Within PET-MAD-S 1.6 (machine-learned potential), Y6N5F (C2/m) (+2% biaxial strain in the (001) plane) is found to have an energy relative to the unstrained cell of 11.83 meV/atom and a mean in-plane stress, positive in tension of 6.124 GPa.
Within vdW-DF3-opt1, Hf3Pt4Ge4 (Immm) is found to have a density of states within about 0.4 eV of the Fermi level of 0.327 states/eV per atom.
SrSbVO5 (P-1, triclinic) ((100)-plane biaxial strain: -1%) was studied in HSE06, where its computed band gap equals 3.46 eV.
Within r²SCANh, copper zinc hafnium sulfide (Cu2ZnHfS4) (I-4, tetragonal) is found to have a volume of 19.8 Å³/atom.
AlMoCo10 intermetallic (R-3, rhombohedral) was studied in SevenNet-l3i5 (machine-learned potential), where its lowest optical phonon at the zone centre (negative if imaginary) equals 68.38 cm⁻¹.
Within r²SCAN, Li7TaO6 (R3) (+3% shear strain between [11-20] and [1-100]) (remark: doubtful) is found to have an electron effective mass of 2.84 m_e.
La4O4IBr3 (I4mm, tetragonal) was studied in rev-vdW-DF2, where its formation energy equals -3.23 eV/atom.
PuFe2 intermetallic (P6_3/mmc, hexagonal) was studied in PBEsol (remark: without LO-TO splitting), where its highest zone-center phonon equals 368 cm-1.
rhodium bismuth selenide (RhBiSe) (P2_13, cubic) ((111)-plane biaxial strain: +3%) was studied in r²SCAN, where its volume equals 22.0 Å³/atom.
MgHgZn2Te4 (C2) was studied in PET-OMAD-S+D3(BJ) (machine-learned potential), where its energy relative to the I-42m order equals -6.546 meV/atom.
Within HSE06, Nb3Au (Pm-3n) is found to have a formation energy of -0.10 eV/atom.
Ca3SiO (Imma, orthorhombic) was studied in GAM, where its formation energy equals -1.04 eV/atom.
SrGe3Te4 (Pm) (on the lattice of BaGe3Te4) was studied in evGW0@r²SCAN, where its computed band gap equals 0.88 eV.
thallium manganese fluoride (TlMnF6) (R-3, rhombohedral) was studied in r²SCAN, where its computed band gap equals 0.00 eV.
Within HISS, N-niobium pentoxide (C2/m, monoclinic) ((100)-plane biaxial strain: +3%) is found to have an electron effective mass of 0.68 m_e. Experimentally, Nb2O5 (α) has an electron mass of 4 m_e (oxygen-deficient, n-type, Seebeck effect).
Within HSEsol+SOC, lanthanum indium oxide (La2InO2) (I4/mmm, tetragonal) is found to have a volume of 23.8 Å³/atom.
Within PET-OMat-S+D3(BJ) (machine-learned potential), Ca4P2HBr (R-3m, rhombohedral) is found to have a volume of 23.1 Å³/atom.
Within BEEF-vdW, calcium nickel germanide (Ca2NiGe2) (C2/m, monoclinic) is found to have a density of states within about 0.2 eV of the Fermi level of 0.509 states/eV per atom.
Within r²SCAN, orthorhombic cadmium diphosphide (under 4 GPa) is found to have a hole mass (harmonic mean over directions) of 0.540 m_e.
strontium palladium tin phosphide (SrPd2SnP) (I4mm, tetragonal) was studied in PBEsol, where its computed band gap equals 0.00 eV.
Within AM05+U, americium dioxide (P4_2/mnm, tetragonal) (remark: doubtful: it includes the strain energy of another functional's geometry) is found to have an energy relative to the fluorite structure of 93.72 meV/atom.
TiBr2Cl (Amm2, orthorhombic) ((100)-plane biaxial strain: -1%) was studied in r²SCAN+D3(BJ), where its computed band gap equals 0.47 eV.
TaZnGa2 intermetallic (P4/mmm, tetragonal) was studied in HSE06 (remark: doubtful: it includes the strain energy of another functional's geometry), where its formation energy equals -0.11 eV/atom.
Within EV93, barium strontium rhodium hydride (BaSrRhH5) (Imm2, orthorhombic) is found to have a hole mass (harmonic mean over directions) of 5.250 m_e.
Within PBEsol, K2UO4 (I4/mmm) (+2% biaxial strain in the (100) plane) is found to have a static dielectric constant of 14.3.
Within HSE06, magnesium gallium tin nitride (MgGa2SnN4) (Pmm2, orthorhombic) (-1.2% [010] uniaxial strain) is found to have a volume of 12.5 Å³/atom.
FeGa4Al intermetallic (I4/mcm, tetragonal) (+1% [110] uniaxial strain) was studied in MACE-MPA-0 (machine-learned potential), where its volume equals 15.5 Å³/atom.
CuH2OCl (Pmma) was studied in PBEsol, where its elastic Debye temperature equals 244.9 K.
Within HSE12s, Mg2Y3Al intermetallic (P-3m1, trigonal) (same cell size and shape as Mg2Y3In) is found to have a computed band gap of 0.00 eV.
MgY2 (I4/mmm) (+2.25% biaxial strain in the (100) plane, other dimensions held) was studied in PBEsol, where its density of states within about 0.2 eV of the Fermi level equals 1.566 states/eV per atom, its mean Fermi velocity equals 1.897 10⁵ m/s, its energy relative to the unstrained cell equals 8.515 meV/atom and its mean in-plane stress, positive in tension equals 1.953 GPa.
manganese platinum nickel nitride (MnPtNi2N) (P4/mmm, tetragonal) (parallel spin alignment) was studied in N12, where its volume equals 10.8 Å³/atom.
rubidium lanthanum indium telluride (Rb2LaInTe4) (P2/m, monoclinic) was studied in HSE06 (remark: doubtful: it includes the strain energy of another functional's geometry), where its formation energy equals -1.16 eV/atom.